1. Al₂ScLaO₆ in P-3m1, no. 164: RPA@r2SCAN heat of formation -3.39 eV/atom
2. Ta₂SrBaO₆ in P4/mmm, no. 123: mBEEF heat of formation -3.06 eV/atom
3. V₃Sb₂ in R-3m, no. 166: DFT-LDA (remark: doubtful: it includes the strain energy of another functional's geometry) heat of formation -0.16 eV/atom
4. GeTeSe in P-3m1, no. 164: r2SCAN+rVV10 heat of formation -0.02 eV/atom